Simulation summary

gaseous TiF4(PH3), name: tetrafluoro(phosphine)titanium by ωB97X-D3(BJ) → smallest titanium–fluorine internuclear separation (central atom to ligand) 1.753 Å, max. central atom-ligand distance d(Ti-F) 1.764 Å, titanium–phosphorus distance 2.809 Å, smallest angle between two Ti–F bonds at the same Ti atom 100 deg, maximum F–Ti–F valence angle 117 deg, smallest angle between Ti–F and Ti–P bonds at the same Ti atom 80 deg
gaseous [TiF4]2 by PBE0-D3(BJ) → shortest Ti-F distance, centre to ligand 1.734 Å, longest titanium-fluorine distance from centre to ligand 2.163 Å, IAO atomic charge at the Ti center 1.79 e, net atomic charge of the central titanium atom by Bader partitioning 2.50 e, distance between the two central atoms 3.283 Å
gaseous TiF4(NHMe2)⁻, doublet, anion of: (dimethylamine)tetrafluorotitanium by ωB97X-D3(BJ) → smallest titanium–fluorine internuclear separation (central atom to ligand) 1.884 Å, max. central atom-ligand distance d(Ti-F) 1.898 Å, titanium–nitrogen distance 2.356 Å, smallest angle between two Ti–F bonds at the same Ti atom 95 deg, maximum F–Ti–F valence angle 125 deg, smallest angle between Ti–F and Ti–N bonds at the same Ti atom 80 deg
gaseous TiF4(NCMe)⁻, doublet, in loosely held pieces, anion of: (acetonitrile)tetrafluorotitanium by ωB97X-D3(BJ) → distance between the closest pair of titanium and fluorine atoms 1.855 Å, titanium–nitrogen distance 6.019 Å
gaseous TiF4(NMe3)⁻, doublet, anion of: tetrafluoro(trimethylamine)titanium by ωB97X-D3(BJ) → smallest titanium–fluorine internuclear separation (central atom to ligand) 1.883 Å, max. central atom-ligand distance d(Ti-F) 1.896 Å, titanium–nitrogen distance 2.413 Å, smallest angle between two Ti–F bonds at the same Ti atom 95 deg, maximum F–Ti–F valence angle 123 deg, smallest angle between Ti–F and Ti–N bonds at the same Ti atom 81 deg
gaseous TiF3Cl⁻, doublet, anion of: chlorotrifluorotitanium by ωB97X-D3(BJ) → smallest titanium–fluorine internuclear separation (central atom to ligand) 1.843 Å, max. central atom-ligand distance d(Ti-F) 1.859 Å, titanium–chlorine distance 2.345 Å, smallest angle between Ti–Cl and Ti–F bonds at the same Ti atom 105 deg, widest angle at titanium between Ti–Cl and Ti–F bonds 116 deg, smallest angle between two Ti–F bonds at the same Ti atom 104 deg